Calculated properties

| compound | symmetry | functional | bandgap calculated with the HSE06 hybrid functional [eV] |
|---|---|---|---|
| tetragonal RuCo₃Sr₄O₁₂ | I4₁/a | DFT-HSE06 | 0.00 |